DFT results

According to r2SCAN+rVV10, C3GeSn (R-3m) (remark: without LO-TO splitting) has an ω_max(Γ) of 1111 cm⁻¹.
According to r2SCAN, FInMoO4 (C2/m) (under uniaxial strain of -1.5% in the [001] direction) (remark: without LO-TO splitting) has an ω_max(Γ) of 994 cm⁻¹.
At the HSE06+BSE level, Ca2F6Mg (P-31m) (under uniaxial strain of -1.5% in the [0001] direction) shows a binding energy Eb of the lowest-energy direct exciton of 1.515 eV, an EX (lowest bright state) of 7.494 eV and a refractive index at λ = 589 nm from the Bethe–Salpeter equation of 1.512.
According to PET-OMAD-S (machine-learned potential), CuAu-ordered CuInSe2 has an orientation-averaged phonon thermal conductivity at 300 K of 6.256 W m⁻¹ K⁻¹, a κph(300 K) perpendicular to the c axis of 6.555 W m⁻¹ K⁻¹, a κph ∥ c at 300 K of 5.660 W m⁻¹ K⁻¹ and a directionally averaged lattice thermal conductivity at 300 K without isotope scattering of 6.310 W m⁻¹ K⁻¹. As measured, CuInSe2 (I-42d) has a thermal conductivity of 3.7 W/(m K) (298 K). As measured, CuInSe2 (chalcopyrite, I-42d) has a thermal conductivity of 3.7 W/(m K) (300 K).
According to LDA, Rb3SeO4H (P-43m) (on the lattice of Cs3SeO4H) has a static dielectric constant κ of 8.2.
According to SevenNet-l3i5 (machine-learned potential), HfK2SeSnTe3 (Pm) has a V/N of 33.7 Å³/atom.
According to PBEsol, Ga2NSb (Pmc21) has a frequency of the lowest Γ-point optical mode (negative values denote imaginary frequencies) of 36.91 cm⁻¹.
According to TASK, monoclinic NiO4W (remark: not the ground state) has a net spin moment of 0.33 μ_B/atom.
According to r2SCAN, Rb2SnSrTe4 (I-42m) has a frequency of the lowest Γ-point optical mode (negative values denote imaginary frequencies) of 46.75 cm⁻¹.
According to r2SCAN, AlCaMgSi2 (I-4m2) has a phonon-limited basal-plane resistivity at 300 K of 41.45 μΩ cm, a phonon contribution to the c-axis resistivity at 300 K of 16.85 μΩ cm, an electron-phonon interaction constant lambda of 0.597 and an electron mean free path λ (300 K) of 5.951 nm.
At the PBEsol level, HfPtAuCu (I-4m2) shows a ρ of 16.74 g/cc, a mean nearest-neighbour distance of 2.811 angstrom, a cell parameter a of 3.978 angstrom, a c of 7.947 angstrom and a mean bond length between the Au site and its 12 nearest neighbours of 2.812 angstrom.
At the PBEsol level, Al4IrRh2 (Cmmm) shows a theoretical bandgap energy of 0.00 eV.